Calculated properties

AgAl3As2Te2 [P-4m2]
functional: r²SCAN+rVV10
band-gap shift per unit pressure: -35.7 meV/GPa
calculated ∂Eg/∂(ln V): 2.22 eV
calculated derivative of the smallest direct gap with respect to ln V: 1.90 eV
bulk modulus: 62.2 GPa

alpha-Na3PO4 [P-421c]
functional: r²SCAN shifted to the HSE06 gap
refractive index extrapolated to infinite wavelength: 1.51
electronic dielectric constant: 2.29
589 nm refractive index: 1.52
Δn(λ → ∞): 0.004
589 nm birefringence: 0.005
Abbe value: 72
measured: refractive index 1.499 (at 589 nm, middle principal value)

La4RuSn8 [Pmm2]
functional: r2SCAN meta-GGA
DOS(EF) (with SOC): 0.63 per eV per atom

SrMnFeP2 [I-4m2]
functional: r2SCAN meta-GGA
avg. spin mag. moment per Mn (own + induced): 3.63 μB
avg. spin mag. moment per Fe (own + induced): 2.65 μB

Sc3AsP2 [P-3m1]
functional: r2SCAN meta-GGA
plasma frequency ωp: 2.72 eV
rms band velocity at the Fermi level: 7.16 ×10⁵ m/s
figure of merit ρ0λ: 48.4 ×10⁻¹⁶ Ω m²
minimum plasma frequency: 2.71 eV
largest intraband plasma frequency: 2.72 eV
ρλ product along the best axis: 48.2 ×10⁻¹⁶ Ω m²

KNa2BiBr6 [R3]
functional: r²SCAN+rVV10 shifted to the HSE06 gap
refractive index extrapolated to infinite wavelength: 1.90
electronic dielectric constant: 3.62
589 nm refractive index: 1.98
Δn(λ → ∞): 0.004
589 nm birefringence: 0.006
Abbe value: 17

Ca8N4Se [F-43m]
functional: r2SCAN meta-GGA
B0: 53 GPa

Sr2SnSeS3 [Ama2]
functional: r²SCAN+rVV10
elastic stiffness constant C11: 52.9 GPa
elastic stiffness constant C12: 24.0 GPa
elastic stiffness constant C13: 32.2 GPa
elastic stiffness constant C22: 47.0 GPa
elastic stiffness constant C23: 12.6 GPa
elastic stiffness constant C33: 76.6 GPa

C24H30Fe4O14 [P-1]
functional: r²SCAN+rVV10
average Bader volume per Fe atom: 8.5 Å^3
average Bader volume per H atom: 7.0 Å^3
average Bader volume per C atom: 7.1 Å^3
average Bader volume per O atom: 14.6 Å^3

BaPd3Cu2 [P6/mmm]
functional: r2SCAN meta-GGA
real part of the relative permittivity at 633 nm: 3.0
imaginary permittivity ε″ at 633 nm: 21

Y5Sn3 [I4/mcm]
functional: r2SCAN meta-GGA
Js: 0.18 T
spin polarization at the Fermi level: 37 %

Co28Al [I-43m]
functional: r2SCAN meta-GGA
mean Bader charge on cobalt atoms: -0.07 e
mean Bader charge on aluminum atoms: 1.85 e

Ni2Ir2Cu [P-1]
functional: r2SCAN meta-GGA
net spin moment: 0.00 Bohr magnetons per atom

LaY(PO4)2 [P-3m1]
functional: r2SCAN meta-GGA
electron mass m* in the basal (ab) plane: 7.3 m₀
electron effective mass along c: 4.2 m₀

Hf2Pt3Au3 [R32]
functional: r2SCAN meta-GGA
reflectance at 450 nm: 50 %
reflectance at 550 nm: 50 %
reflectance at 633 nm: 51 %
reflectance at 650 nm: 51 %

MnP-type palladium monogermanide
functional: r2SCAN meta-GGA
average Bader volume per Pd atom: 17.0 Å^3
average Bader volume per Ge atom: 15.2 Å^3

PaBr4F [I4/m]
functional: r²SCAN+rVV10 shifted to the HSE06 gap
real part of the refractive index at 589 nm with the electric field perpendicular to c: 2.13
refractive index for 589 nm light polarised parallel to the c-axis: 1.70

KCeCu2F8 [I422]
functional: r²SCAN+U
E above hull: 24 meV/atom
theoretical density: 4.39 g/cm³

LaRuAl4 [Pmma]
functional: r2SCAN meta-GGA
cell volume per atom: 19.2 Å3/atom

Li4RaP2 [R-3m]
functional: r2SCAN meta-GGA
mean Bader charge on lithium atoms: 0.86 e
mean Bader charge on radium atoms: 1.32 e
mean Bader charge on phosphorus atoms: -2.38 e

AgPtF5 [C2/c]
functional: r²SCAN shifted to the HSE06 gap
calculated absorption edge offset above Eg: 0.05 eV
direct absorption edge (α = 10 μm⁻¹): 3.58 eV
optical absorption coefficient for vertical transitions at a wavelength of 589 nm: 5.8 per μm
ideal solar cell efficiency η (thickness L = 0.5 μm, direct absorption): 26.3 %

Ni2Pd3Pt3 [Immm]
functional: r2SCAN meta-GGA
Js: 0.41 T
spin polarization at the Fermi level: -45 %

CaMgAu [P4/nmm]
functional: r2SCAN meta-GGA
CIELAB lightness: 87
CIELAB a*: -1
CIELAB b*: 0.00
CIELAB chroma C*: 1

FeCuP6 [C2/m]
functional: r2SCAN meta-GGA
cell volume per atom: 15.1 Å3/atom

LiSH [Pmc21]
functional: r2SCAN meta-GGA
average electron effective mass: 0.56 m₀

InGa2Sn4 [Cmmm]
functional: r2SCAN meta-GGA
CIELAB lightness: 93
CIELAB a*: 0.00
CIELAB b*: 0.00
CIELAB chroma C*: 0.00

CsSrZnCl5 [C2/c]
functional: r²SCAN+rVV10 shifted to the HSE06 gap
refractive index n at 13° from [100] (λ = 589 nm): 1.63
n at 589 nm along the indicatrix axis 11° from the crystallographic c axis: 1.64
RI at 589 nm (along b): 1.64

Cu3Au3Zn [P63/m]
functional: r2SCAN meta-GGA
reflectance at 450 nm: 62 %
reflectance at 550 nm: 72 %
reflectance at 633 nm: 79 %
reflectance at 650 nm: 80 %

Na2Ba4Mo2O11 [Amm2]
functional: r2SCAN meta-GGA
average electron effective mass: 2.30 m₀

Sb2AsP [Cm]
functional: r²SCAN+rVV10
electric field gradient (EFG) Vzz at arsenic nuclei: -8.66 ×10²¹ V/m²
η of the EFG at As: 0.21
magnitude of the As quadrupole coupling constant: 65.2 MHz
highest As NQR frequency: 32.8 MHz
electric field gradient (EFG) Vzz at phosphorus nuclei: -5.22 ×10²¹ V/m²
η of the EFG at P: 0.04

Li3(SO3)(OH) [P21/m]
functional: r²SCAN+rVV10
calculated bandgap energy: 5.49 eV

CrMoO4Cl [C2/m]
functional: HSE06 hybrid DFT
maximum magnitude of the atomic-sphere moment μ(Cr): 2.43 μB